compound	symmetry	method	calculated band gap [eV]
H₂O₇P₂Zn	C2/c	HSE06	7.29
CEu₂Fe₂Ge₂	C2/m	HSE06	0.00
CoIr₂Te₆	C2/m	HSE06	0.00
Br₃CLiN₂Sr₂	Fd-3m	HSE06	5.23